* GaGeO3 (space group P-31m): evGW0 from r²SCAN evGW0 direct band gap 5.09 eV
* CuGe$_{12}$Si$_{16}$As$_3$ (space group P1, no. 1): evGW0 from r²SCAN evGW0 direct band gap 0.80 eV
* tricalcium aluminate (Ca$_3$Al$_2$O$_6$) (space group I4/mmm, no. 139): evGW0 from r²SCAN evGW0 direct band gap 5.83 eV
* Mg$_2$Ge$_3$O$_8$ (space group P4$_3$32, no. 212): evGW0 from r²SCAN evGW0 direct band gap 6.73 eV
* In$_2$ZrSe$_3$ (space group P2$_1$/m, no. 11): evGW0 from r²SCAN evGW0 direct band gap 0.76 eV
* HZO (HfZrO$_4$) (space group Cmmm, no. 65): evGW0 from r²SCAN evGW0 direct band gap 6.11 eV
* LaC2IO6 (space group C2/c): evGW0 from r²SCAN evGW0 direct band gap 5.98 eV
* BeGeP2 (space group I-42d): evGW0 from r²SCAN evGW0 direct band gap 2.15 eV